Simulation summary

crystal & space group & system & theory & remark & result \\
\hline
amorphous oxide of In and Zn in the atomic ratio 5:1 & - & In atom (neighbours O at 2.09, 2.15, 2.15, 2.19, 2.20 and 2.22 Å; nearest metal In at 3.07 Å; 2.77 Å from the defect) at interstitial H (charge +1; as a hydroxyl; nearest metals In at 2.6 Å, In at 2.6 Å, In at 2.6 Å, In at 2.8 Å and Zn at 2.8 Å) & HSE06 on r2SCAN geometries & such values missed their lab check, which had only other elements; a learned potential made the glass; includes a lasting rearrangement of the glass & quadrupole coupling C_Q of ¹¹⁵In -133 MHz; field-gradient asymmetry η 0.62 \\
interstitial oxygen near the interface between SiO$_{2}$ and Si(110) & - & E$_{F}$ at the VBM of Si, vs. O$_{2}$ molecules, 1.2 Å into the Si from interface 2, bonded to 2 Si (charge 0) and 2 Si (charge -2) & HSE06 & one site in one model; its rebonding leaves an atom further out short of a bond; not checked against measurements & formation energy (charge -2) 1.27 eV \\
neutral Ta–O bond hydrolysis in TaO(OH)$_{2}$–OTaO(OH)$_{2}$ (Ta$_{2}$O$_{5}$ cluster model) in water & - & 4 extra explicit H2O, pure water, hydrolysis reaction & B3LYP-D4/C-PCM & this method missed its lab check; the metal has fewer neighbors than in many solids, so may react far more easily than its film; the metal may hold too few waters; ωB97M-V's barriers on metals are below measured ones; forms with a further bridge, which can be much lower, were left out & Gibbs energy rise at 25 °C (between the two points that set ωB97M-V's barrier) 62.8 kJ/mol \\
HfCp(NMe2)3 on bare Mo(110) & - & undissociated, 0.89 molecules/nm² & r2SCAN+rVV10 & partly dissociated, with a bond stretched by over 18% & shortest bond from adsorbate Hf to surface Mo 3.03 Å; shortest bond from adsorbate C to surface Mo 2.15 Å; largest change in Hf-C bond length on adsorption 2.712 Å; largest change in Hf-N bond length on adsorption 0.193 Å; largest change in C-C bond length on adsorption 0.096 Å \\
antipolar Pbca ZrO$_{2}$ co-doped with 12.5% Gd on the cation sublattice and 6.25% F on the anion sublattice & - & stress-free, Zr$_{28}$Gd$_{4}$O$_{60}$F$_{4}$ SQS supercell, one configuration & r2SCAN+rVV10 & - & volume per cation site 34.72 Å³ \\
ZrSi2 & Cmcm & interstitial He, most stable site, He next to 5 Si & r2SCAN & - & Bader charge of He -0.17 e; Bader volume of He 4.2 Å³ \\
β-Si3N4(0001) with 6.0 NH2 and 6.0 NH per nm² & - & reaction N-SiH2Cl* + N → N-SiHCl* + NH (hydrogen abstraction by a radical; following N-H* + SiH2Cl2 → N-SiH2Cl* + HCl; the grafted Si is bonded to one NH of the surface), 1.50 nm² cell & HSE06-D3(BJ)//r2SCAN+rVV10 & not checked against measurements & activation barrier (from the adsorbed state) 0.49 eV; transition-state energy (relative to the separated reactants) 0.41 eV; reverse barrier (from the adsorbed products) 0.34 eV; overall barrier (largest rise from any state to a later one, desorption included) 0.49 eV \\
a Ge dangling bond (backed by three O) with added O near the interface of GeO2 on Ge(001) & - & 3.6 Å into the amorphous GeO2 from interface 2 & HSE06 & one site in one model; a lower structure may be missing; the passivant also bonds to other atoms; its rebonding leaves an atom further out short of a bond; this method missed its lab check & transition level above valence band of Ge (+1/0) 0.28 eV; transition level above valence band of Ge (0/-1) 0.44 eV \\
amorphous SiO$_{2}$ with 4.1 OH/nm² & - & band of the bend of OH bonded to Si (mixed with the motion of the slab's own bonds; the higher in wavenumber of 2 such; one mode per cell) at the reacting site before the step O-H* + SiCl4 → O-SiCl3* + HCl, cell area 1.5 nm² & r2SCAN+rVV10 & one small patch, and a learned potential made the glass; less sure, as it couples to atoms that were held & share of the named motion in the band 66 % \\
adsorbate-free TiC(100) & - & ordered monolayer of the carboxylic acid C9H18O2 (R-COOH → RCOO* + ½ H2, R = octyl), Γ = 4.29 molecules nm⁻², 2/cell & BEEF-vdW on rev-vdW-DF2 geometries & not checked against measurements & reaction energy per molecule (from the uncoated surface and the gas, negative if favourable) -1.39 eV; work function of the uncoated surface 4.65 eV \\
gaseous Mo(EtCp) & - & name: (ethylcyclopentadienyl)molybdenum & r2SCAN-D4//ωB97X-D3(BJ) & - & adiabatic electron affinity 1.05 eV \\
c-BN & - & lanthanum at the boron position (LaB), defect charge of +2 & HSE06 & from a small supercell, whose images affect the defect strongly & on-site force constant of La (softest direction) 31.4 eV/Å²; on-site force constant of La (intermediate direction) 31.4 eV/Å²; on-site force constant of La (stiffest direction) 69.3 eV/Å² \\
hexagonal La$_{2}$O$_{3}$ & P$\bar{3}$m1 & hydrogen–nitrogen defect pair ($\mathrm{H_{i}}$–$\mathrm{N_{O}}$), charge -1, spin 1/2, on the O site with 6 La at a mean 2.73 Å, about C3v symmetry, nucleus: La with 6 O at 2.36 to 2.78 Å, 1 H at 2.38 Å and 1 N at 2.83 Å, 2.38 Å from the atom with the most spin, mean of 3 alike & r2SCAN on HSE06 geometries & this charge is never the stable one & net spin on the atom (in its Voronoi cell) 0.063 electrons \\
Ta$_{2}$N & P$\bar{3}$1m & bromine trapped by the nitrogen vacancy, energetically most favorable N site & RPBE on rescaled r2SCAN geometries & not checked against measurements; the lowest interstitial has a host atom off its site, which may take a high barrier to reach; in the undisturbed crystal it would dissolve less, bind to vacancies more strongly and perhaps move faster; the small cell strains the interstitial, raising its energy & log10 of the vacancies per host atom needed to trap half of the Br (100 °C) -29.4; log10 of the vacancies per host atom needed to trap half of the Br (400 °C) -16.2; log10 of the vacancies per host atom needed to trap half of the Br (800 °C) -10.0 \\
TiSi$_{2}$ & Fddd & random substitution of titanium by tungsten, 19% of Ti sites, equivalent to 6.2 per 100 total lattice sites & PBEsol & - & density of states at the Fermi level 0.23 states/(eV atom) \\
water-solvated [Ru(CH$_{2}$N$_{5}$)(CH$_{3}$N$_{5}$)(OH)$_{2}$(H$_{2}$O)$_{2}$] complex & - & octahedral, doublet, ligand bound by 2 ring N, protonated at ring N; ligand, in any protonation state: 5-aminotetrazolate & B3LYP-D4/C-PCM with no outer waters & - & highest harmonic wavenumber 3811 cm-1 \\